4H-SiC, Nb_Si, on the 2a site with 4 C neighbours at a mean 1.88 Å by DD-RSH-CAM → maximum stable charge state 1 e, lowest stable net charge -1 e